Computed values

| Crystal | System | Method | Remark | Result |
|---|---|---|---|---|
| gaseous GaCl(NEtMe) | name: chloro(ethylmethylamido)gallium | binary-encounter-Bethe (BEB) theory on G0W0 levels//ωB97X-D3(BJ) | this method missed its lab check | maximum of the total ionization cross section σ_ion(E) for electron collisions 17.9 Å² |
| gaseous GeF(NH2)2 | name: diamidofluorogermanium | binary-encounter-Bethe (BEB) theory on Hartree-Fock orbitals with an ωB97M-V threshold | this method missed its lab check | maximum of the total ionization cross section σ_ion(E) for electron collisions 8.69 Å² |
| gaseous Al(NMe3) | name: (trimethylamine)aluminium | binary-encounter-Bethe (BEB) theory on Hartree-Fock orbitals with an ωB97M-V threshold | this method missed its lab check | maximum of the total ionization cross section σ_ion(E) for electron collisions 15.9 Å² |
| gaseous Ga(NMe2)2 | name: bis(dimethylamido)gallium | binary-encounter-Bethe (BEB) theory on Hartree-Fock orbitals with an ωB97M-V threshold | this method missed its lab check | maximum of the total ionization cross section σ_ion(E) for electron collisions 18.5 Å² |
| gaseous Co(tBu-dad)2 | name: bis(1,4-di-tert-butyl-1,4-diazabutadiene)cobalt | binary-encounter-Bethe (BEB) theory on Hartree-Fock orbitals with an ωB97M-V threshold | not checked against measurements; its ionization threshold is unsure; spin-contaminated | maximum of the total ionization cross section σ_ion(E) for electron collisions 60.2 Å²; electron energy at the peak of the ionisation cross section 78 eV |
| gaseous SiMe3(OH) | name: hydroxytrimethylsilane | binary-encounter-Bethe (BEB) theory on G0W0 levels//ωB97X-D3(BJ) | this method missed its lab check | maximum of the total ionization cross section σ_ion(E) for electron collisions 14.7 Å² |
| gaseous Mn(CF3)(CO)4 | name: tetracarbonyl(trifluoromethyl)manganese | binary-encounter-Bethe (BEB) theory on Hartree-Fock orbitals with an ωB97M-V threshold | not checked against measurements | maximum of the total ionization cross section σ_ion(E) for electron collisions 16.9 Å²; electron energy at the peak of the ionisation cross section 112 eV |
| gaseous ZnBr | name: zinc monobromide | binary-encounter-Bethe (BEB) theory on G0W0 levels//ωB97X-D3(BJ) | this method missed its lab check | maximum of the total ionization cross section σ_ion(E) for electron collisions 7.92 Å² |
| gaseous Ni(PH3) | name: (phosphine)nickel | binary-encounter-Bethe (BEB) theory on G0W0 levels//ωB97X-D3(BJ) | not checked against measurements | maximum of the total ionization cross section σ_ion(E) for electron collisions 11.6 Å²; electron energy at the peak of the ionisation cross section 81 eV |
| gaseous LaH(NEtMe)2 | name: bis(ethylmethylamido)hydridolanthanum | binary-encounter-Bethe (BEB) theory on Hartree-Fock orbitals with an ωB97M-V threshold | not checked against measurements | maximum of the total ionization cross section σ_ion(E) for electron collisions 27.0 Å²; electron energy at the peak of the ionisation cross section 72 eV |
| gaseous GeH2MeCl | name: chloro(methyl)germane | binary-encounter-Bethe (BEB) theory on G0W0 levels//ωB97X-D3(BJ) | this method missed its lab check | maximum of the total ionization cross section σ_ion(E) for electron collisions 10.9 Å² |
| gaseous SnH2(thf) | name: dihydrido(tetrahydrofuran)tin | binary-encounter-Bethe (BEB) theory on G0W0 levels//ωB97X-D3(BJ) | this method missed its lab check | maximum of the total ionization cross section σ_ion(E) for electron collisions 18.1 Å² |
| gaseous SiCl(NMe2) | name: chloro(dimethylamido)silicon | binary-encounter-Bethe (BEB) theory on G0W0 levels//ωB97X-D3(BJ) | this method missed its lab check | maximum of the total ionization cross section σ_ion(E) for electron collisions 15.3 Å² |
| gaseous MgH(NMe2) | name: (dimethylamido)hydridomagnesium | binary-encounter-Bethe (BEB) theory on Hartree-Fock orbitals with an ωB97M-V threshold | this method missed its lab check | maximum of the total ionization cross section σ_ion(E) for electron collisions 11.6 Å² |
| gaseous V(NtBu)Cl3 | name: (tert-butylimido)trichlorovanadium | binary-encounter-Bethe (BEB) theory on G0W0 levels//ωB97X-D3(BJ) | not checked against measurements | maximum of the total ionization cross section σ_ion(E) for electron collisions 26.7 Å²; electron energy at the peak of the ionisation cross section 74 eV |
| gaseous Ti(NEtMe)4 | name: tetrakis(ethylmethylamido)titanium | binary-encounter-Bethe (BEB) theory on G0W0 levels//ωB97X-D3(BJ) | not checked against measurements | maximum of the total ionization cross section σ_ion(E) for electron collisions 52.2 Å²; electron energy at the peak of the ionisation cross section 72 eV |
| gaseous CoCp(CO)2 | name: dicarbonyl(cyclopentadienyl)cobalt | binary-encounter-Bethe (BEB) theory on G0W0 levels//ωB97X-D3(BJ) | not checked against measurements | maximum of the total ionization cross section σ_ion(E) for electron collisions 21.5 Å²; electron energy at the peak of the ionisation cross section 88 eV |
| gaseous SiMe2 | name: dimethylsilicon | binary-encounter-Bethe (BEB) theory on G0W0 levels//ωB97X-D3(BJ) | this method missed its lab check | maximum of the total ionization cross section σ_ion(E) for electron collisions 10.6 Å² |
| gaseous AsH2Et | name: ethylarsine | binary-encounter-Bethe (BEB) theory on Hartree-Fock orbitals with an ωB97M-V threshold | this method missed its lab check | maximum of the total ionization cross section σ_ion(E) for electron collisions 10.3 Å² |
| gaseous SiFClBrI | name: bromochlorofluoroiodosilane | binary-encounter-Bethe (BEB) theory on G0W0 levels//ωB97X-D3(BJ) | this method missed its lab check | maximum of the total ionization cross section σ_ion(E) for electron collisions 15.8 Å² |
| gaseous AlMe2(NMe3) | name: dimethyl(trimethylamine)aluminium | binary-encounter-Bethe (BEB) theory on G0W0 levels//ωB97X-D3(BJ) | this method missed its lab check | maximum of the total ionization cross section σ_ion(E) for electron collisions 22.2 Å² |
| gaseous In(CF3) | name: (trifluoromethyl)indium | binary-encounter-Bethe (BEB) theory on Hartree-Fock orbitals with an ωB97M-V threshold | this method missed its lab check | maximum of the total ionization cross section σ_ion(E) for electron collisions 8.32 Å² |
| gaseous MoBr2(CO) | name: dibromo(carbonyl)molybdenum | binary-encounter-Bethe (BEB) theory on G0W0 levels//ωB97X-D3(BJ) | not checked against measurements | maximum of the total ionization cross section σ_ion(E) for electron collisions 17.2 Å²; electron energy at the peak of the ionisation cross section 66 eV |
| gaseous SiBrI | name: bromoiodosilylene | binary-encounter-Bethe (BEB) theory on Hartree-Fock orbitals with an ωB97M-V threshold | this method missed its lab check | maximum of the total ionization cross section σ_ion(E) for electron collisions 12.7 Å² |